First-principles data

Crystal & Case & Functional & Remark & Quadrupole coupling C_Q of ⁷¹Ga [MHz] & Field-gradient asymmetry η \\
\hline
low-density amorphous structure of InGaZnO$_4$ at 4.75 grams per cubic centimetre & Ga atom (bonded to 4 O at 1.78 to 1.96 Å), defect-free, quenched sample 6 & DFT-r2SCAN & such values missed their lab check; a learned potential made the glass & -27.8 & 0.86 \\